Simulation summary

We ran BLYP on orthorhombic RhNiCuAl₃ in #38 and found that its density of electronic states g(E) within roughly 0.2 eV on either side of the Fermi level is 0.352 states/eV per atom.
We ran r2SCAN meta-GGA on tetragonal Lu₂ZrRh in #123 and found that its density of electronic states g(E) within roughly 0.2 eV on either side of the Fermi level is 0.971 states/eV per atom and its mean magnitude of the group velocity on the Fermi surface is 2.990 10⁵ m/s.
When NbTiGeSi3 in C2 (on the lattice of HfTiGeSi3) is calculated with r²SCAN+D3(BJ), the density of electronic states g(E) within roughly 0.2 eV on either side of the Fermi level is 0.261 states/eV per atom.
We ran AM05 on Au2ScBO4 in I-4 (on the lattice of Ag2ScBO4) and found that its density of electronic states g(E) within roughly 0.2 eV on either side of the Fermi level is 0.266 states/eV per atom.